First-principles data

Formula & Case & Theory & Remark & Result \\
\hline
conversion of adsorbed HCOOH and adsorbed fluorine into adsorbed HCOO and adsorbed HF on Mo(321) & - & rev-vdW-DF2 & not checked against measurements & ΔE_rxn (species adsorbed separately) 0.73 eV \\
the reaction CF3C(O)2CHC(CF3)O* → CHC(CF3)O* + CF3C(O)O* on Ir(111) & - & optB88-vdW//rev-vdW-DF2 & not checked against measurements & ΔE_rxn (species adsorbed separately) -0.85 eV \\
reaction Ru(dmbd)* → Ru(CH3C(CH)C(CH2)CH3)* + H* on Ru(10-11) & dmbd: 2,3-dimethylbutadiene & rev-vdW-DF2 & this method puts whole depositions too far uphill & ΔE_rxn (species adsorbed separately) -0.38 eV \\
methylated amorphous SiO2 (a model of SiOCH), with 2.8 Si-CH3 and 1.4 OH per nm² & reaction RuCpEt(CO)2 → Ru(C5H5)Et(CO)* + CO (RuCpEt(CO)2 = dicarbonyl(cyclopentadienyl)(ethyl)ruthenium) at a full inhibitor layer of bis(dimethylamino)dimethylsilane (bound by SiMe2(NMe2)2 + H* → SiC4H12N* + C2H7N; 0.7 per nm²), 1.45 nm² cell & HSE06-D3(BJ)//r2SCAN+rVV10 & not checked against measurements; one patch of a glass that a learned potential made; the slab may have a lower form & energy of the adsorbed products relative to the separated reactants 1.90 eV; E(separated products) − E(separated reactants) 1.85 eV \\
dissociation of adsorbed Ti(N(CH3)2)4 into adsorbed Ti(N(CH3)2)3 and N(CH3)2 on Al-terminated Al3Ti(110) & - & r2SCAN+rVV10//rev-vdW-DF2 & this method puts whole depositions too far uphill & ΔE_rxn (species adsorbed separately) -1.43 eV \\
Langmuir–Hinshelwood step cyclo[CCH(O)CHCHCHCH2](a) + O(a) → cyclo[CCH(O)CHCHCHCH](a) + OH(a) over Rh(211) & - & r2SCAN+rVV10//rev-vdW-DF2 & not checked against measurements; the slab's lower magnetic state isn't used & ΔE_rxn (species adsorbed separately) -0.48 eV \\
hydroxylated hexagonal La2O3(0001) (10.0 OH/nm²) & reaction SiMe3(NMe2) → SiMe3* + NMe2* (with further changes of bonds; SiMe3(NMe2) = (dimethylamino)trimethylsilane), lateral cell area: 1.20 nm² & HSE06-D3(BJ)//r2SCAN+rVV10 & not checked against measurements; other bonds change too; the slab has a lower form; the surface has many forms, and lower ones may exist & energy of the adsorbed products relative to the separated reactants -1.90 eV \\